Formula	System	Functional	Remark	Optical transition level for charge +1 → 0 above E$_V$ of 4H-SiC [eV]	Structural relaxation energy after vertical charging, q = +1 to q = 0 [eV]	Optical transition level for charge 0 → +1 above E$_V$ of 4H-SiC [eV]	Structural relaxation energy after vertical charging, q = 0 to q = +1 [eV]	ΔQ between the relaxed geometries of charge states +1 and 0 [amu^½ Å]
a C vacancy near the interface of SiO2 on 4H-SiC(1-100)	3.8 Å into the 4H-SiC from interface 2, at a site bonded to 4 Si	HSE06	one site in one model; this method missed its lab check	2.26	0.73	0.80	0.74	2.5